r2SCAN predicts that a F dopant on an O site in tetragonal Fr₂WOCl₅ (I4mm) (1 of 4 replaced) has a substitution energy E_sub of 0.21 eV.
optPBE-vdW predicts that a Sn dopant on an Al site (next to 6 Al, 2 Cu and 4 Mo) in orthorhombic Mo₄NiCuAl₁₀ (Pmmm) (1 of 20 replaced) (remark: doubtful: it includes the strain energy of another functional's geometry) has a substitution energy E_sub of 1.01 eV.
r2SCAN gives a Si dopant on an Al site (12-fold site) in tetragonal TiPtAl₅ (P4/mmm) (1 of 20 replaced) a substitution energy E_sub of 0.71 eV.
PBEsol predicts that a Zr dopant on a Sb site in famatinite-type Cu₃SbSe₄ (1 of 4 replaced) has a substitution energy E_sub of -2.49 eV.
PBEsol predicts that a Zn dopant on a Ga site in monoclinic AgGaSTe (Cc) (1 of 8 replaced) has a substitution energy E_sub of 0.51 eV.
r2SCAN gives an As dopant on a Cu site in chalcopyrite copper aluminum diselenide (1 of 10 replaced) a substitution energy E_sub of 2.67 eV.
PET-OMat-S (machine-learned potential) predicts that P substituting for Te (site 2 of 3) in PtPd3Te8 (C2/m) (1 in 24) has a substitution energy E_sub of 0.74 eV.
LDA predicts that Nb substituting for Zr in Zr2PdAl3 (R-3m) (1 in 8) has a substitution energy E_sub of 0.52 eV.
r²SCAN+D3(BJ) predicts that an As dopant on a S site (site 1 of 4) in trigonal Hf₄S₄Se₃Te (P3m1) (1 of 12 replaced) has a substitution energy E_sub of 2.68 eV.
r2SCAN gives In substituting for Hg in AgCuHgSiSe4 (I-4) (1 in 4) a substitution energy E_sub of -0.29 eV.
PBEsol predicts that Ta substituting for Sc (site 3 of 3) in Sc5Ti3N8 (R-3m) (1 in 10) has a substitution energy E_sub of 1.52 eV.
r²SCAN+D3(BJ) gives an In dopant on a Ca site in orthorhombic calcium orthostannate (Ca₂SnO₄) (Pbam) (1 of 8 replaced) a substitution energy E_sub of 5.05 eV.